Crystal & Space group & Case & lab value & Method & Remark & Calculated smallest valence-to-conduction band gap at the same k-point [eV] \\
\hline
B1 MgSe & - & - & MgSe (zinc blende, F-43m): band gap 4.05 eV (300 K) & r2SCAN & - & 3.443 \\
rhombohedral CdZn6O7 & R3m & - & - & PBEsol & doubtful: the gap is so narrow that the bands may be crossed or inverted & 0.124 \\
hexagonal TiSiC2 & P63mc & +3% axial strain along [0001] at fixed cross-section & - & GW (G0W0 from PBE) & - & 1.681 \\
cubic K2CuSbCl6 & Fm-3m & - & - & HSE03 & - & 2.733 \\